crystal & symmetry & case & method & remark & result \\
\hline
rhombohedral Zn2HfSnO6 & R3 & -1.6% biaxial strain in the (10-10) plane & DFT-PBE & - & energy relative to the unstrained structure 4.817 meV/atom; direction-averaged in-plane stress σip (positive for tension) -4.160 GPa \\
tetragonal Hg2SeTe & P-4m2 & -4.5% uniaxial strain along [001] & AM05 & - & energy relative to the unstrained structure 4.199 meV/atom; uniaxial stress (tension positive) -0.903 GPa \\
alpha-cristobalite SiO2 & P41212 & +2% uniaxial strain along [001], other dimensions held & Tersoff (force field) & - & energy relative to the unstrained structure 1.132 meV/atom; uniaxial stress (tension positive) 1.213 GPa \\
Ni4SiGe3 & P21/m & +1.6% biaxial strain in the (010) plane & PET-OMat-S (machine-learned potential) & - & energy relative to the unstrained structure 1.747 meV/atom; direction-averaged in-plane stress σip (positive for tension) 1.306 GPa \\
rhombohedral CsGeCl3 & R3m & +0.75% biaxial strain in the (0001) plane & WC & - & energy relative to the unstrained structure -0.055 meV/atom; direction-averaged in-plane stress σip (positive for tension) 0.189 GPa \\
tetragonal Zn3SiO5 & P4/nmm & -0.5% biaxial strain in the (001) plane & DFT-PBE & - & energy relative to the unstrained structure 0.397 meV/atom; direction-averaged in-plane stress σip (positive for tension) -1.002 GPa \\
monoclinic HfVO4 & Pc & -0.75% biaxial strain in the (010) plane & SevenNet-0 (machine-learned potential) & - & energy relative to the unstrained structure 0.933 meV/atom; direction-averaged in-plane stress σip (positive for tension) -1.810 GPa \\
trigonal Mg2ZnO3 & P-3m1 & -2.4% biaxial strain in the (0001) plane & DFT (r2SCAN) & - & energy relative to the unstrained structure 13.99 meV/atom; direction-averaged in-plane stress σip (positive for tension) -10.32 GPa \\
orthorhombic Mg4HfTiO8 & P222_1 & +1.6% biaxial strain in the (001) plane & DFT-PBEsol & - & energy relative to the unstrained structure 3.235 meV/atom; direction-averaged in-plane stress σip (positive for tension) 3.035 GPa \\
orthorhombic NbCd & Pmma & +1% biaxial strain in the (001) plane, other dimensions held & CHGNet 0.3.0 (machine-learned potential) & - & energy relative to the unstrained structure 3.280 meV/atom; direction-averaged in-plane stress σip (positive for tension) 2.658 GPa \\
rhombohedral Zn2GeHfO6 & R3 & +1.6% biaxial strain in the (0001) plane, other dimensions held & DFT-PBEsol & - & energy relative to the unstrained structure 6.956 meV/atom; direction-averaged in-plane stress σip (positive for tension) 7.252 GPa \\
HT-clinoenstatite MgSiO3 & - & +1% biaxial strain in the (010) plane, other dimensions held & DFT-PBE & - & energy relative to the unstrained structure 1.561 meV/atom; direction-averaged in-plane stress σip (positive for tension) 2.686 GPa \\
hexagonal ZnS & P6_3mc & +1% biaxial strain in the (0001) plane & PET-OMat-S (machine-learned potential) & - & energy relative to the unstrained structure 1.852 meV/atom; direction-averaged in-plane stress σip (positive for tension) 1.444 GPa \\
tetragonal MnCo7 & P4/mmm & -2% biaxial strain in the (110) plane & MEAM (force field) & - & energy relative to the unstrained structure 10.38 meV/atom; direction-averaged in-plane stress σip (positive for tension) -7.766 GPa \\
monoclinic Pb2Se2VO8Cl & P2_1 & +2.25% shear strain between [010] and [100] & PET-OMat-S (machine-learned potential) & - & energy relative to the unstrained structure 0.667 meV/atom; shear stress 0.555 GPa \\
orthorhombic Ga2AlAs3 & Imm2 & -0.75% biaxial strain in the (001) plane & GFN1-xTB (tight binding) & - & energy relative to the unstrained structure 0.700 meV/atom; direction-averaged in-plane stress σip (positive for tension) -0.649 GPa \\
rhombohedral ZrSnPtSe6 & R3 & +1.6% biaxial strain in the (0001) plane & rev-vdW-DF2 & - & energy relative to the unstrained structure 3.517 meV/atom; direction-averaged in-plane stress σip (positive for tension) 1.420 GPa \\
trigonal Co2Pd & P-3m1 & +0.75% biaxial strain in the (0001) plane & MEAM (force field) & - & energy relative to the unstrained structure 1.459 meV/atom; direction-averaged in-plane stress σip (positive for tension) 2.455 GPa \\
monoclinic Ba2SrTi3O9 & Pm & +1.6% biaxial strain in the (001) plane, other dimensions held & rigid-ion Morse (force field) & doubtful & energy relative to the unstrained structure 6.943 meV/atom; direction-averaged in-plane stress σip (positive for tension) 5.292 GPa \\
NaAg3Li4S4 & P-43m & -1% biaxial strain in the (001) plane & DFT (LDA) & - & energy relative to the unstrained structure 0.886 meV/atom; direction-averaged in-plane stress σip (positive for tension) -0.875 GPa \\
orthorhombic AuAg3 & Cmmm & +3.6% shear strain between [010] and [100] & EAM (force field) & - & energy relative to the unstrained structure 3.431 meV/atom; shear stress 1.816 GPa \\
cubic In & I-43d & -2% biaxial strain in the (001) plane & DFT (r2SCAN) & doubtful & energy relative to the unstrained structure 3.780 meV/atom \\
Sc2Ge2Se2S3 & P3m1 & +0.5% biaxial strain in the (0001) plane & PBEsol0 & doubtful: it includes the strain energy of another functional's geometry & energy relative to the unstrained structure 3.959 meV/atom \\
trigonal Al2PAs & P3m1 & +1% biaxial strain in the (0001) plane & DFT (LDA) & - & energy relative to the unstrained structure 2.332 meV/atom; direction-averaged in-plane stress σip (positive for tension) 1.745 GPa \\
orthorhombic CuSn4 & Ccce & +2% biaxial strain in the (001) plane, other dimensions held & RPBE & - & energy relative to the unstrained structure 6.949 meV/atom; direction-averaged in-plane stress σip (positive for tension) 1.959 GPa \\
rhombohedral Fe5Co4Ni & R-3m & +1.5% biaxial strain in the (0001) plane & EAM (force field) & - & energy relative to the unstrained structure 5.903 meV/atom; direction-averaged in-plane stress σip (positive for tension) 5.386 GPa \\
orthorhombic MnCoB2 & Pmn2_1 & +1% uniaxial strain along [100], other dimensions held & PET-OMat-S (machine-learned potential) & - & energy relative to the unstrained structure 1.146 meV/atom; uniaxial stress (tension positive) 4.558 GPa \\
hexagonal WMoS4 & P-6m2 & +2.4% uniaxial strain along [11-20] & GFN1-xTB (tight binding) & - & energy relative to the unstrained structure 4.827 meV/atom; uniaxial stress (tension positive) 3.627 GPa \\
orthorhombic Au6SnGe & Pmm2 & -1.6% biaxial strain in the (001) plane & DFT-PBEsol & doubtful & energy relative to the unstrained structure 2.644 meV/atom \\
ceria (CeO2) & Fm-3m & +3% shear strain between [110] and [001] & DFT-PBE & - & energy relative to the unstrained structure 1.875 meV/atom; shear stress 1.485 GPa \\
monoclinic Pd2Ni2GeSi3 & Pm & +1.5% biaxial strain in the (010) plane, other dimensions held & MACE-MPA-0 (machine-learned potential) & - & energy relative to the unstrained structure 6.505 meV/atom; direction-averaged in-plane stress σip (positive for tension) 4.782 GPa \\
monoclinic HfTiB2 & P2_1/m & -0.5% biaxial strain in the (001) plane & PET-OMat-S (machine-learned potential) & - & energy relative to the unstrained structure 0.795 meV/atom; direction-averaged in-plane stress σip (positive for tension) -2.180 GPa \\